First-principles data

CsGdMnSe3 [Cmcm], temp. 600 K by r2SCAN+rVV10 → third-order force as a percentage of the second-order force for classical thermal displacements 30, 100 × τ_4ph⁻¹/τ_total⁻¹ for heat-carrying modes 22, 100 × κC/(κP + κC) 13
Ba2Pd(PO4)2 [C2/m], temp. 300 K by r²SCAN → third-order force as a percentage of the second-order force for classical thermal displacements 14, 100 × τ_4ph⁻¹/τ_total⁻¹ for heat-carrying modes 11, 100 × κC/(κP + κC) 4
CuPS3 [P42/mnm], at 300 K by r²SCAN → third-order force as a percentage of the second-order force for classical thermal displacements 19, 100 × τ_4ph⁻¹/τ_total⁻¹ for heat-carrying modes 15, 100 × κC/(κP + κC) 4
Ce3AlVS7 [P63], temp. 600 K by r²SCAN → third-order force as a percentage of the second-order force for classical thermal displacements 25, 100 × τ_4ph⁻¹/τ_total⁻¹ for heat-carrying modes 8, 100 × κC/(κP + κC) 25
FeU2S5 [C2/c], temp. 300 K by r²SCAN → third-order force as a percentage of the second-order force for classical thermal displacements 17, 100 × τ_4ph⁻¹/τ_total⁻¹ for heat-carrying modes 5, 100 × κC/(κP + κC) 10
ZrPtGe [F-43m], temp. 300 K by r²SCAN → third-order force as a percentage of the second-order force for classical thermal displacements 13, 100 × τ_4ph⁻¹/τ_total⁻¹ for heat-carrying modes 3, 100 × κC/(κP + κC) 1
Mg2In2SeS4 [P-3m1], temp. 600 K by r2SCAN+rVV10 → third-order force as a percentage of the second-order force for classical thermal displacements 29, 100 × τ_4ph⁻¹/τ_total⁻¹ for heat-carrying modes 19, 100 × κC/(κP + κC) 8
Sc5Ge3 [P63/mcm], temp. 300 K by r²SCAN → third-order force as a percentage of the second-order force for classical thermal displacements 15, 100 × τ_4ph⁻¹/τ_total⁻¹ for heat-carrying modes 8, 100 × κC/(κP + κC) 4